Crystal	Space group	Functional	Result	measured
BaSe2	Cm	r2SCAN+rVV10 shifted to the HSE06 gap	static refractive index n(0) 2.37; high-frequency relative permittivity 5.63; real part of the complex refractive index at 589 nm 2.73; Δn (long-wavelength limit) 0.609; birefringence (λ = 589 nm) 0.961; direct-transition absorption onset at α = 1 × 10⁴ cm⁻¹ 2.22 eV	-
LiCaUS4	Imma	r2SCAN+rVV10 shifted to the HSE06 gap	static refractive index n(0) 2.24; high-frequency relative permittivity 5.02; real part of the complex refractive index at 589 nm 2.37; Δn (long-wavelength limit) 0.208; birefringence (λ = 589 nm) 0.255; direct-transition absorption onset at α = 1 × 10⁴ cm⁻¹ 2.97 eV	-
ZnSe (zinc(II) selenide)	R3m	r2SCAN shifted to the HSE06 gap	static refractive index n(0) 2.45; high-frequency relative permittivity 6.01; real part of the complex refractive index at 589 nm 2.61; Δn (long-wavelength limit) 0.014; birefringence (λ = 589 nm) 0.013; direct-transition absorption onset at α = 1 × 10⁴ cm⁻¹ 2.50 eV	ZnSe (F-43m): refractive index = 2.61 (at 600 nm, CVD material); ZnSe (phase not stated): electronic permittivity = 5.9 (optical dielectric constant)
C22H34O4	P-1	r2SCAN+rVV10 shifted to the HSE06 gap	static refractive index n(0) 1.63; high-frequency relative permittivity 2.67; real part of the complex refractive index at 589 nm 1.65; Δn (long-wavelength limit) 0.093; birefringence (λ = 589 nm) 0.102; Vd 58	-
Na2Mg2BiAs	P4mm	r2SCAN+rVV10 shifted to the HSE06 gap	static refractive index n(0) 2.98; high-frequency relative permittivity 8.88; real part of the complex refractive index at 589 nm 3.54; Δn (long-wavelength limit) 0.091; birefringence (λ = 589 nm) 0.297; direct-transition absorption onset at α = 1 × 10⁴ cm⁻¹ 1.03 eV	-
EuGdAl3O7	P21	r2SCAN shifted to the HSE06 gap	static refractive index n(0) 1.81; high-frequency relative permittivity 3.29; real part of the complex refractive index at 589 nm 2.06; Δn (long-wavelength limit) 0.060; birefringence (λ = 589 nm) 0.249; direct-transition absorption onset at α = 1 × 10⁴ cm⁻¹ 2.18 eV	-
KAl2(PO4)2(OH)·4H2O	Pba2	r2SCAN+rVV10 shifted to the HSE06 gap	static refractive index n(0) 1.55; high-frequency relative permittivity 2.39; real part of the complex refractive index at 589 nm 1.56; Δn (long-wavelength limit) 0.008; birefringence (λ = 589 nm) 0.009; Vd 92	refractive index = 1.534 (minyulite, at 589 nm, middle principal value)
Na2AgCeBr8	P-1	r2SCAN+rVV10 shifted to the HSE06 gap	static refractive index n(0) 2.14; high-frequency relative permittivity 4.58; real part of the complex refractive index at 589 nm 2.53; Δn (long-wavelength limit) 0.284; birefringence (λ = 589 nm) 0.993; direct-transition absorption onset at α = 1 × 10⁴ cm⁻¹ 1.25 eV	-
Cs2SrPbBr6	P4/mmm	r2SCAN shifted to the HSE06 gap with spin–orbit coupling	static refractive index n(0) 1.90; high-frequency relative permittivity 3.61; real part of the complex refractive index at 589 nm 2.04; Δn (long-wavelength limit) 0.107; birefringence (λ = 589 nm) 0.220; direct-transition absorption onset at α = 1 × 10⁴ cm⁻¹ 1.89 eV	-
Cs2GaNpBr6	C2/m	r2SCAN+rVV10 shifted to the HSE06 gap	static refractive index n(0) 1.82; high-frequency relative permittivity 3.31; real part of the complex refractive index at 589 nm 1.86; Δn (long-wavelength limit) 0.040; birefringence (λ = 589 nm) 0.046; Vd 25	-
CsK(BH4)2	R-3m	r2SCAN shifted to the HSE06 gap	static refractive index n(0) 1.52; high-frequency relative permittivity 2.32; real part of the complex refractive index at 589 nm 1.54; Δn (long-wavelength limit) 0.000; birefringence (λ = 589 nm) 0.000; Vd 50	-
UBrCl4	P-1	r2SCAN+rVV10 shifted to the HSE06 gap	static refractive index n(0) 1.94; high-frequency relative permittivity 3.76; real part of the complex refractive index at 589 nm 2.02; Δn (long-wavelength limit) 0.081; birefringence (λ = 589 nm) 0.108; direct-transition absorption onset at α = 1 × 10⁴ cm⁻¹ 3.19 eV	-
CoSeCl	P3m1	r2SCAN+rVV10 shifted to the HSE06 gap	static refractive index n(0) 2.73; high-frequency relative permittivity 7.43; real part of the complex refractive index at 589 nm 3.00; Δn (long-wavelength limit) 0.471; birefringence (λ = 589 nm) 0.586; direct-transition absorption onset at α = 1 × 10⁴ cm⁻¹ 2.91 eV	-
C10H8Br2N2Zn	P-1	r2SCAN+rVV10 shifted to the HSE06 gap	static refractive index n(0) 1.85; high-frequency relative permittivity 3.44; real part of the complex refractive index at 589 nm 1.92; Δn (long-wavelength limit) 0.373; birefringence (λ = 589 nm) 0.449; Vd 16	-
CaPa2MoO8	Cmmm	r2SCAN shifted to the HSE06 gap	static refractive index n(0) 2.16; high-frequency relative permittivity 4.68; real part of the complex refractive index at 589 nm 2.27; Δn (long-wavelength limit) 0.235; birefringence (λ = 589 nm) 0.299; direct-transition absorption onset at α = 1 × 10⁴ cm⁻¹ 2.86 eV	-
CsF3 (cesium trifluoride)	R-3m	r2SCAN shifted to the HSE06 gap	static refractive index n(0) 1.81; high-frequency relative permittivity 3.26; real part of the complex refractive index at 589 nm 1.90; Δn (long-wavelength limit) 0.978; birefringence (λ = 589 nm) 1.175; direct-transition absorption onset at α = 1 × 10⁴ cm⁻¹ 4.23 eV	-
CsCdPdBr6	C2	r2SCAN+rVV10 shifted to the HSE06 gap	static refractive index n(0) 2.02; high-frequency relative permittivity 4.09; real part of the complex refractive index at 589 nm 2.24; Δn (long-wavelength limit) 0.102; birefringence (λ = 589 nm) 0.118; direct-transition absorption onset at α = 1 × 10⁴ cm⁻¹ 1.65 eV	-
Rb3TaPoSe3	R3m	r2SCAN+rVV10 shifted to the HSE06 gap	static refractive index n(0) 2.18; high-frequency relative permittivity 4.75; real part of the complex refractive index at 589 nm 2.38; Δn (long-wavelength limit) 0.041; birefringence (λ = 589 nm) 0.091; Vd 5.8	-
Mg30ZnCrO32	P4/mmm	r2SCAN+U shifted to the HSE06 gap	static refractive index n(0) 1.70; high-frequency relative permittivity 2.89; real part of the complex refractive index at 589 nm 1.72; Δn (long-wavelength limit) 0.000; birefringence (λ = 589 nm) 0.001; direct-transition absorption onset at α = 1 × 10⁴ cm⁻¹ 6.06 eV	-
La4CoO8	Cmmm	r2SCAN+U shifted to the HSE06 gap	static refractive index n(0) 2.25; high-frequency relative permittivity 5.08; real part of the complex refractive index at 589 nm 2.37; Δn (long-wavelength limit) 0.084; birefringence (λ = 589 nm) 0.108; direct-transition absorption onset at α = 1 × 10⁴ cm⁻¹ 2.66 eV	-
Ba3Fe2Ga2Al2O12	P21	r2SCAN+U shifted to the HSE06 gap	static refractive index n(0) 1.76; high-frequency relative permittivity 3.11; real part of the complex refractive index at 589 nm 1.79; Δn (long-wavelength limit) 0.018; birefringence (λ = 589 nm) 0.018; Vd 36	-
Ba2CmSbO6	R-3	r2SCAN shifted to the HSE06 gap	static refractive index n(0) 1.97; high-frequency relative permittivity 3.88; real part of the complex refractive index at 589 nm 2.00; Δn (long-wavelength limit) 0.011; birefringence (λ = 589 nm) 0.012; Vd 40	-
La6Ge3S14	P3	r2SCAN shifted to the HSE06 gap	static refractive index n(0) 2.63; high-frequency relative permittivity 6.92; real part of the complex refractive index at 589 nm 2.87; Δn (long-wavelength limit) 0.004; birefringence (λ = 589 nm) 0.018; direct-transition absorption onset at α = 1 × 10⁴ cm⁻¹ 2.23 eV	-
DyTmAg2Te4	Cmm2	r2SCAN+rVV10 shifted to the HSE06 gap	static refractive index n(0) 3.09; high-frequency relative permittivity 9.53; real part of the complex refractive index at 589 nm 3.75; Δn (long-wavelength limit) 0.088; birefringence (λ = 589 nm) 0.078; direct-transition absorption onset at α = 1 × 10⁴ cm⁻¹ 1.92 eV	-